Simulation summary

PET-MAD-S 1.6 (machine-learned potential) predicts that GaAl3O6 in R32 has an energy relative to the R3 ordering of 0.541 meV/atom.